HSE06 on r²SCAN geometries predicts that an O atom (bonded to 4 Zn; 2.92 Å from the defect) at an O vacancy holding one H (charge -1; as H on metal; the missing O was bonded to 4 Zn; nearest metals Zn at 1.4 Å, Zn at 1.6 Å, Zn at 1.8 Å, Zn at 2.2 Å and Zn at 3.6 Å) in amorphous ternary oxide containing gallium and zinc in a mole ratio of 1 to 5 (remark: such values missed their lab check; a learned potential made the glass; metals trap two of the electrons, and in HSE06 such forms are almost never as stable as charge +1) has a ¹⁷O quadrupolar coupling constant C_Q of -1.93 MHz.

HSE06 on r²SCAN geometries gives an O atom (bonded to 1 In and 3 Zn at 1.95 to 2.22 Å) in amorphous ternary oxide containing indium and zinc in a mole ratio of 1 to 3 (melt-quench model no. 1, without defects) (remark: such values missed their lab check; a learned potential made the glass) a ¹⁷O quadrupolar coupling constant C_Q of 1.99 MHz.